First-principles data

Q: What does Boltzmann equation in r²SCAN give for Gd3O6Sc (space group Cmc21, #36)?
A: The wave-like tunneling fraction of the lattice thermal conductivity at 300 K from the Boltzmann transport equation with r2SCAN is 10.00 % and the ⟨Γ/ω⟩ (phonon BTE, r2SCAN, 300 K) is 2.50 %.

Q: What does AMSET without the carriers' screening of phonons (r²SCAN's bands fitted to HSE06's, with spin-orbit coupling) give for BiRhSe (space group Pbca) (temperature: 600, bands: hse06, carriers: electrons, doping: 19)?
A: The n-type Seebeck coefficient S (10¹⁹ cm⁻³, 600 K, AMSET) is -372 μV K⁻¹, the peak n-type thermoelectric power factor S²σ at 600 K from AMSET is 81.7 μW/(cm K²), the (S²σ)_max along the best-performing axis (n-type, T = 600 K, AMSET) is 103.7 μW/(cm K²), the ratio of the maximum n-type power factor along the best axis to the worst-axis power factor at the same carrier concentration (AMSET, 600 K) is 2.1 and the peak n-type ZT at 600 K with an assumed lattice thermal conductivity is 1.75.

Q: What does HSE06 give for Au3Bi2Ni2Sc5Sn3 (space group Imm2, #44)?
A: The ΔEf is -0.8 eV atom⁻¹.

Task: estimate the r²SCAN result for Pd3Pt4Ti (space group I4/mmm, #139).
Answer: ratio of the second-largest to the largest principal plasma energy 1, solar absorptance of a flat surface 29 %, visible light transmittance of a film 10 nm thick 15 %, Q_LSP (−ε′/ε″) at 800 nm 0.46, reflectance (800 nm) 75 % and reflectivity difference ΔR between polarisations at λ = 800 nm 2 points

Q: What does r²SCAN give for InAlO3 (space group P63/mmc) (temperature: 300)?
A: The lattice contribution to the c-axis thermal conductivity at 300 K from Boltzmann transport theory at the r2SCAN level is 26.32 W/mK.

Task: estimate the r²SCAN result for Al2O3 (aluminum(III) oxide) (space group Cmc21, #36).
Answer: electronic dielectric constant 2.44, lowest optical phonon frequency ω_opt(Γ) 164 cm⁻¹ and ω_max(Γ) with LO–TO splitting 1162 cm⁻¹
In the lab, Al2O3 (phase not stated) shows an electronic permittivity of 3.1 (from n squared).

Task: estimate the Boltzmann equation in r²SCAN result for Ge2O6Sn (space group P-31m, #162) (temperature: 300).
Answer: κl,avg at T = 300 K (r²SCAN) 30.9 W/mK, lattice contribution to the thermal conductivity along the least conducting axis at 300 K, calculated by solving the BTE with the r²SCAN functional 30.55 W/mK, lattice thermal conductivity anisotropy ratio κ_max/κ_min at 300 K (BTE, r2SCAN) 1.04, ⟨Γ/ω⟩ (phonon BTE, r2SCAN, 300 K) 0.83 % and wave-like tunneling fraction of the lattice thermal conductivity at 300 K from the Boltzmann transport equation with r2SCAN 1.09 %

Q: What does r²SCAN give for Au3PdSb4 (space group P-3m1, #164)?
A: The calculated electronic band gap is 0.0 eV.

Q: What does HSE06 give for MgNb2Ru4Sn (space group R-3m, #166)?
A: The calculated electronic band gap is 0.2 eV.

Task: estimate the r²SCAN result for HoS3Sc (space group Pnma, #62).
Answer: ΔEf -2.3 eV atom⁻¹

Q: What does phonons at Γ and the response to a field (r²SCAN) give for Au3InO6 (space group C2/m, #12) (temperature: 900, bands: hse06, carriers: electrons, doping: 19)?
A: The total (electronic + ionic) dielectric constant passed to AMSET is 10.8 and the effective polar optical phonon energy is 31 meV.

Q: What does HSE06 give for Ba3Bi2 (space group Pnma, #62)?
A: The calculated electronic band gap is 0.7 eV.

Task: estimate the G0W0 from r²SCAN result for CdIn (space group R-3m, #166).
Answer: G0W0 electron lifetime at 2 eV 12.7 fs, G0W0 electron inelastic mean free path at 2 eV 19.0 nm, G0W0 electron inelastic mean free path at 5 eV 4.3 nm, G0W0 quasiparticle lifetime of holes 2 eV below the Fermi level 13.2 fs and hole λ_inel (2 eV, G₀W₀) 17.9 nm

Q: What does r²SCAN give for CdSn2TeO8 (space group C2/c)?
A: The compression modulus is 164 GPa.

Q: What does a fit to the RPA's screening (on r²SCAN's bands) give for defect chalcopyrite CdGa2Te4 (space group I-4)?
A: The inverse range of the dielectric screening is 1.15 Å⁻¹.

Task: estimate the r²SCAN result for orthorhombic ZnGeN2 (space group Pna21).
Answer: crystallographic density Dx 6.07 g/cm³, energy relative to competing phases -229 meV per atom and cohesive energy 4.07 eV atom⁻¹

Q: What does r²SCAN give for the Be2FeNi (210) surface (space group P4/mmm, #123)?
A: The surface formation energy is 2.9 J/m2.

Q: What does PBE0 give for ordered Hf0.875Ti0.125O2 (space group P-4m2, #115)?
A: The electronic band gap at the PBE0 level is 6.04 eV.

Q: What does strained cells' levels (r²SCAN, without spin-orbit coupling) give for Bi4Cu3La3 (space group I-43d, #220) (temperature: 900, bands: hse06, carriers: holes, doping: 19)?
A: The DP constant for holes is 1.3 eV.

Task: estimate the r²SCAN result for the CaLi3O5Sb (11-1) surface (space group P-1, #2).
Answer: surface formation energy 0.7 J/m2

Task: estimate the r²SCAN+rVV10 result for the AsBiCdSr2 (021) surface (space group Cmc21, #36) (remark: may be polar).
Answer: surface formation energy 0.8 J/m2

Q: What does r²SCAN+rVV10 give for the ordered W0.5Mo0.5Se2 (10-15) surface (space group P-6m2, #187) (remark: may be polar)?
A: The surface formation energy is 1.1 J/m2.

Q: What does PBEsol give for Mg2CuIn (space group P4/mmm)?
A: The compression modulus is 56 GPa.

Task: estimate the r²SCAN+rVV10 result for La5O6Te3Y (space group Imm2, #44).
Answer: ΔEf -3.3 eV atom⁻¹